r²SCAN run on Ga2Zr (P6/mmm, No. 191) finished: lowest ω_opt(Γ) (< 0 if imaginary) = 55.27 cm^-1
HSE06 run on rutile RuO2, +3.38% shear strain between [100] and [001] finished: calculated bandgap energy = 0.0 eV; vs experiment: unstrained RuO2 (rutile, P42/mnm): band gap 0 eV (metallic, no gap)
PBEsol run on TlSe-type In0.5Ga0.5Te, at 4 GPa finished: lowest ω_opt(Γ) (< 0 if imaginary) = 35.15 cm^-1
r²SCAN run on BiTaLi2O6 (R3, No. 146) finished: electron band mass = 0.69 m0
MACE-MPA-0 (machine-learned potential) run on SnCa8GeP2 (I4/mmm, No. 139) finished: ΔE_f = -0.7 eV per atom
TASK run on LuNaPo2 (R-3m, No. 166), +2.4% uniaxial strain along [11-20], other dimensions held finished: calculated minimum direct energy gap = 3.224 eV
PET-MAD-S 1.6 (machine-learned potential) run on ThBaF6 (Fm-3m, No. 225) finished: lowest ω_opt(Γ) (< 0 if imaginary) = -78.32 cm^-1
SCAN run on ordered Ba0.25Sr0.75Al2 (P3m1, No. 156) finished: DOS within ~0.4 eV of E_F = 0.468 states/eV per atom
HSE06 run on InBiLaS4Cl (Cm, No. 8) (remark: doubtful: it includes the strain energy of another functional's geometry) finished: alloy formation enthalpy from the C2/m parent compounds Bi2InS4Cl and La2InS4Cl = -17.80 meV per atom
PBEsol run on ScAcTeO6 (P312, No. 149), +1% uniaxial strain along [0001] finished: lowest ω_opt(Γ) (< 0 if imaginary) = 93.75 cm^-1
PET-OMat-S (machine-learned potential) run on Al6BAs7 (R3m, No. 160) (remark: without LO-TO splitting) finished: maximum zone-center phonon frequency (no LO-TO splitting) = 612 cm^-1
r²SCAN run on Ga2At3 (I41/amd, No. 141), -1.5% biaxial strain in the (110) plane finished: cell volume per atom = 37 Å^3/atom
MACE-MPA-0 (machine-learned potential) run on ordered Hf0.5Ti1.5Zn (P-3m1, No. 164) finished: ΔE_f = -0.1 eV per atom
PBEsol run on TlNb2 (I4/mmm, No. 139) finished: ΔE_f = 0.2 eV per atom
r2SCAN-L run on B2NP (I-42d), +2% uniaxial strain along [100], other dimensions held finished: calculated minimum direct energy gap = 2.506 eV
BEEF-vdW run on Cd3ZnS3Te (P3m1) finished: elastic stiffness c44 = 11.96 GPa, ν_VRH = 0.355, polycrystalline longitudinal elastic wave velocity v_l = 3.700 km/s, S-wave velocity of the polycrystalline material = 1.753 km/s, Θ_D (elastic) = 194.6 K
HSE06 run on AlZn2MgCa (I-4m2, No. 119) finished: DOS within ~0.2 eV of E_F = 0.408 states/eV per atom
r2SCAN+SOC run on Sn2Ga2SrBa (P4mm, No. 99) finished: calculated bandgap energy = 0.0 eV
HSE06 run on CuPtLa2 (Amm2, No. 38), -3.6% biaxial strain in the (100) plane, other dimensions held finished: DOS within ~0.2 eV of E_F = 0.718 states/eV per atom, Fermi velocity averaged over the Fermi surface = 4.416 10⁵ m/s, energy relative to the unstrained structure = 29.93 meV per atom, average in-plane stress (tensile positive) = -5.738 GPa
PET-OMat-S (machine-learned potential) run on ZnAg2GeS4 (Pc, No. 7) finished: cell volume per atom = 22 Å^3/atom
r²SCAN run on Ti3Cu (Pm-3n), on the lattice of Ti3Pd finished: mean NN distance = 2.598 Å, average Cu-site bond length (12 nearest neighbors) = 2.821 Å
SevenNet-0 (machine-learned potential) run on InSrGe (C2/m, No. 12) finished: lowest ω_opt(Γ) (< 0 if imaginary) = 47.68 cm^-1
rVV10 run on Sb4SSeTe4 (Pm, No. 6) finished: ΔE_f = -0.2 eV per atom
vdW-DF-C09 run on HfBaS3 (R-3c, No. 167) finished: ΔE_f = -2.2 eV per atom
HSE06 run on Al3NiTi2 (P3m1, No. 156), on the lattice of Ti2AgAl3 finished: DOS within ~0.2 eV of E_F = 0.482 states/eV per atom
MACE-MPA-0 (machine-learned potential) run on Al5Ni4Ru (P4/mmm, No. 123) finished: ΔE_f = -0.7 eV per atom
MACE-MPA-0 (machine-learned potential) run on Mo3TiC2P2 (P3m1, No. 156) finished: elastic stiffness c44 = 171.9 GPa, ν_VRH = 0.269, polycrystalline longitudinal elastic wave velocity v_l = 7.761 km/s, S-wave velocity of the polycrystalline material = 4.361 km/s, Θ_D (elastic) = 628.3 K
r2SCAN+D3(BJ) run on 1T-HfSe2 finished: lowest ω_opt(Γ) (< 0 if imaginary) = 105.8 cm^-1
HSE06 run on Ni2PtMo (I-4m2, No. 119) finished: ΔE_f = -0.1 eV per atom
HSE06 run on SnCuAg2S4 (Fmm2, No. 42) finished: bulk elastic modulus = 61 GPa
r²SCAN run on Au2Li6IBr3 (C2, No. 5) finished: average Li-site bond length (6 nearest neighbors) = 2.776 Å
optB88-vdW run on Hf2TiSnC4 (P3m1) finished: ΔE_f = -0.2 eV per atom